Computed values

Within PBEsol, hP12-tungsten diboride is found to have a shear modulus of a randomly oriented polycrystal of 235 GPa, a polycrystalline elastic modulus E of 573 GPa, an orientation-averaged Poisson's ratio of 0.218, a c11 of 616 GPa, a c12 of 156 GPa and a c13 of 199 GPa. Within vdW-DF2, zincblende copper monobromide is found to have a shear modulus of a randomly oriented polycrystal of 9.03 GPa, a polycrystalline elastic modulus E of 24.9 GPa, an orientation-averaged Poisson's ratio of 0.380, a c11 of 41.1 GPa, a c12 of 31.3 GPa and a c13 of 31.3 GPa. In the lab, it shows a C11 of 43.5 GPa and a C12 of 34.9 GPa.